## Cd$_4$SeS$_3$ [Pmn2$_1$, no. 31], Se-on-Cd antisite defect, site multiplicity 4, Wyckoff letter b, coordinates 0.24, 0.66, 0.98
r²SCAN+rVV10 with HSE06 band edges results
remark: further charges may be stable
300 K emission peak width (FWHM) for capture of a CBM electron by the +1 charge state: 0.40 eV